First-principles data

r2SCAN with spin–orbit coupling run on Ca2LaNbO6 [Pc] finished: SOC-induced valence-band spin splitting = 0.00 meV, spin splitting of the conduction band = 0.00 meV
r2SCAN with spin–orbit coupling run on C17H15BrO3S [P-1] finished: SOC-induced valence-band spin splitting = 0.00 meV, k-linear spin-splitting coefficient of the valence band = 0.00 eV Å, spin splitting of the conduction band = 0.00 meV, linear spin-splitting coefficient of the conduction band = 0.00 eV Å
r2SCAN with spin–orbit coupling run on RbSbCl2F2 [P2/c] finished: SOC-induced valence-band spin splitting = 0.00 meV, k-linear spin-splitting coefficient of the valence band = 0.00 eV Å, spin splitting of the conduction band = 0.00 meV, linear spin-splitting coefficient of the conduction band = 0.00 eV Å
r2SCAN with spin–orbit coupling run on Be2(BO3)(OH) [Pbca] finished: SOC-induced valence-band spin splitting = 0.00 meV, k-linear spin-splitting coefficient of the valence band = 0.00 eV Å, spin splitting of the conduction band = 0.00 meV, linear spin-splitting coefficient of the conduction band = 0.00 eV Å